With r2SCAN, we obtain for crystalline Hf3ZrN4 deposited on amorphous Al2O3, with 2 O/nm² at the interface (remark: a learned potential made the glass; this method failed its lab check) a metal gate effective work function of 3.447 eV.
Calculations on Sr0.5Pb0.5ZrO3/PbHfO3 on PbHfO3(001) with a dielectric-dependent hybrid+SOC (remark: this method failed a lab check: barrier for electrons) yield a CBO (PbHfO3 relative to Sr0.5Pb0.5ZrO3) of -0.852 eV.
Calculations on fcc Cu (110) on cubic InP (110) with r2SCAN+rVV10 (remark: this method failed a lab check: work of separation) yield a work of separation of 1.84 J/m².
With r2SCAN with HSE06 band edges, we obtain for Si (001) contacted by CaBi2 (remark: this method failed its lab check) a Schottky barrier to the conduction band of 0.49 eV and a Schottky barrier to the valence band of 0.63 eV.
Calculations on crystalline NbN deposited on amorphous HfO2, with 7 O/nm² at the interface with r2SCAN (remark: a learned potential made the glass; this method failed its lab check) yield a metal gate effective work function of 5.186 eV.
With HSE06, we obtain for an interfacial As_Ge or As_Si defect in the Si0.5Ge0.5/Si(111) heterostructure (1.95×10¹⁴ cm⁻²) (remark: the alloy is an ordered stand-in) an E_seg (from bulk Si) of 0.01 eV, an energy of segregation to the interface from within Si0.5Ge0.5 of -0.08 eV and a partition energy ΔE_part (Si0.5Ge0.5 − Si) of 0.09 eV.
Calculations on P6222 NbSi2(0001) on P63/mmc K3Sb(10-10) with r2SCAN+rVV10 (remark: this method failed a lab check: work of separation) yield a work of separation of 0.79 J/m².
With r2SCAN+rVV10, we obtain for marcasite-type OsSb2 (110) on rhombohedral BaTiO3 (11-20) a work of separation of 0.61 J/m², a shortest nearest-neighbour distance across the interface of 2.10 angstrom and an interface dipole barrier of 0.71 eV.